First-principles data

crystal	space group	system	theory	index of refraction at 589 nm (excitons included)
ZnCdAl$_{4}$O$_{8}$	F$\bar{4}$3m, no. 216	at 8 GPa	HSE06+BSE	1.866
PbAl$_{2}$S$_{4}$	I422, no. 97	-	HSE06+BSE	2.945
Mg6SnO8	Fm-3m	-0.75% biaxial strain in the (001) plane	HSE06+BSE	1.836
SrCaMg4O6	C2/m	+0.5% biaxial strain in the (001) plane	HSE06+BSE	1.933